Simulation summary

Q: What does r2SCAN+rVV10 give for ZrO2 (polar orthorhombic Pca2₁) doped with Dy on 12.5% of the cation sublattice and charge-balanced by vacancies on 3.12% of O sites (cell and ions relaxed to zero stress, single Zr28Dy4O62 SQS cell) (remark: a more distorted form of the stress-free polar phase is lower)?
A: The mean Born effective charge of Dy is 4.01 e, the mean Born effective charge of Zr is 5.30 e and the mean Born effective charge of O is -2.65 e.